| Compound | Symmetry | System | Functional | Result |
|---|---|---|---|---|
| high-pressure orthorhombic iron tetraphosphide(001) surface | - | 10.9 Å film | DFT-r2SCAN | average nearest-neighbor distance 2.168 Å; z_max − z_min of the slab's atomic positions 9.396 Å; shortest interatomic distance d_min 2.133 Å |
| Ba2AgCu(11-20) surface | R3m | 4.6 Å film | DFT-r2SCAN | work function 2.6 eV |